{"compound": "amorphous In-Ga-Zn-O (In:Ga:Zn = 4:2:3)", "system": "O atom (neighbours Ga at 1.90 Å (which has 4 O), Zn at 1.96 Å (4 O), In at 2.13 Å (5 O), Zn at 2.14 Å (4 O); 2.1 Å from the defect) at an O vacancy (charge +2; the missing O was bonded to 1 Ga and 2 Zn; nearest metals Zn at 2.0 Å, Ga at 2.1 Å, Zn at 2.3 Å, In at 3.5 Å and Ga at 3.6 Å), 1 eV broadening, energy scale calibrated to ZnO's measured peak", "method": "r2SCAN with a full core hole", "remark": "not checked against measurements; a learned potential made the glass", "peak cross-section of the O K-edge absorption (1st of 3 peaks) [Mb]": 1.23, "peak cross-section of the O K-edge absorption (2nd of 3 peaks) [Mb]": 0.64, "peak cross-section of the O K-edge absorption (3rd of 3 peaks) [Mb]": 0.57}